formula	symmetry	case	method	result	experiment
Mn5Si2	P4_12_12, tetragonal	-	r2SCAN	theoretical Eg 0.00 eV	-
BeO2Zn(110) surface	I-42d, tetragonal	-	the study of adsorption in HSE06+D4 (starting from r2SCAN's structures)	HSE06+D4 adsorption energy of fluorine 1.475 eV	-
AsCePd5(001) surface	P4/mmm, tetragonal	-	r2SCAN	surface formation energy 0.88 J/m2	-
In2BiTe	R-3m	(10-14) surface	RPBE	work function 4.18 eV	-
AuRh2Zr	P4/mmm, tetragonal	-	r2SCAN	surface energy γ of the lowest-energy face in its most stable termination 1.38 J/m2; work function of the most stable termination of the lowest-energy surface 4.84 eV	-
zinc-blende silver iodide	-	-	r2SCAN	density 5.48 g/cm³; energy above the lowest-energy combination of other phases -81 meV atom⁻¹; crystal binding energy relative to isolated atoms 2.37 eV/atom	density 5.683 g/cm³ (miersite (α), 303 K); AgI (phase not stated): cohesive energy 109 kcal/mol
Hf4InN	P2/m, monoclinic	-	r2SCAN	incompressibility 137 GPa	-
F48MoSe7	R-3, rhombohedral	-	HSE06+D3	E_form -1.80 eV/atom	-
AgNiSn2(01-12) surface	P-3m1, trigonal	NSP calculation	r2SCAN	work function 4.45 eV	-
gallium(III) telluride	Cc, monoclinic	substitutional Ni impurity at the Ga site	the study of a defect (r2SCAN+rVV10, along one configuration coordinate)	defect luminescence FWHM at room temperature 0.21 eV; defect electron-phonon coupling strength (Huang-Rhys S) 10.1	-
K3TaTe4	Pnma, orthorhombic	-	r2SCAN+rVV10	net magnetization 0.00 Bohr magnetons per atom	-
S4Sc2Y	Cmcm, orthorhombic	-	r2SCAN	density 3.59 g/cm³; energy above the lowest-energy combination of other phases 19 meV atom⁻¹; crystal binding energy relative to isolated atoms 5.70 eV/atom; DOS at the Fermi level 0.41 per eV per atom	-
NaGe2N3	Cmc21	-	an optimally tuned hybrid with spin-orbit coupling	theoretical Eg 4.51 eV	-
BaBrS	Immm, orthorhombic	-	an estimate of Ce³⁺'s light (r2SCAN+U ΔSCF and a learned potential's force constants, scaled to measurement)	est. Ce(III) 5d-to-4f transition energy in emission 2.61 eV	-
Ba5Ge2N6	C2/c, monoclinic	-	DD-r2SCANH with spin-orbit coupling	bandgap difference (lowest direct − fundamental, DD-r2SCANH) 0.02 eV	-
CdInF5	C2/c	-	r2SCAN	net magnetization 0.00 Bohr magnetons per atom	-
Co4Pt(121) surface	I4/m, tetragonal	-	the study of adsorption in BEEF-vdW (on RPBE's structures)	standard deviation of the hydrogen adsorption energy over the BEEF-vdW ensemble 0.08 eV; standard deviation of the nitrogen adsorption energy over the BEEF-vdW ensemble 0.30 eV; BEEF-vdW error estimate for the adsorption energy of hydrogen relative to that of nitrogen 0.24 eV	-
CsCu3S2	C2/m	(310) surface	r2SCAN	E_vac − E_VBM 3.47 eV	-
lithium hafnate	C2/c, monoclinic	-	r2SCAN	E_form -3.01 eV/atom	formation enthalpy -1774 kJ/mol (monoclinic, 298 K)
Ba2Cu2Te5Th	C2/m, monoclinic	-	r2SCAN+rVV10	net magnetization 0.00 Bohr magnetons per atom	-
brookite titanium dioxide	Pbca, orthorhombic	-	r2SCANh	theoretical minimum direct band gap 3.60 eV; density 4.16 g/cm³; energy above the lowest-energy combination of other phases 6 meV atom⁻¹	band gap 3.2 eV (brookite, approximate), density 4130 kg/m³, or 4.13 g/cm³ (brookite)
CuHf4N2	Cmcm, orthorhombic	-	r2SCAN	shear modulus of elasticity 120 GPa; elastic modulus 300 GPa	-
Sr3Cu8Sn4	P63mc	-	r2SCAN	net magnetization 0.00 Bohr magnetons per atom	-
O2PbY2	I4/mmm, tetragonal	-	r2SCAN	E_form -2.80 eV/atom	-
Ge2Ni4Y(211) surface	P4_2/mnm, tetragonal	NSP calculation	r2SCAN	surface formation energy 1.58 J/m2	-
P3SbSn2Zn2	C2, monoclinic	-	DD-RSH-CAM with spin-orbit coupling	theoretical Eg 0.95 eV	-
K4ZrS4	P42/nmc	-	r2SCAN+rVV10	E_form -1.60 eV/atom	-
RuRh4	I4/m	-	r2SCAN	E_form 0.01 eV/atom	-
Al2CaGe2(0001) surface	P-3m1, trigonal	-	the study of adsorption in HSE06 (starting from r2SCAN's structures)	HSE06-calculated oxygen adsorption energy ΔE_O 0.41 eV	-
BCrF5	C2/c, monoclinic	-	r2SCAN+U	incompressibility 13 GPa	-
CdIn2Pd2(11-20) surface	P-3m1, trigonal	-	r2SCAN	non-dissociative H2S adsorption energy with the r2SCAN functional -0.28 eV	-
Mn2In2O7	Fd-3m	-	HSE06	theoretical Eg 2.64 eV	-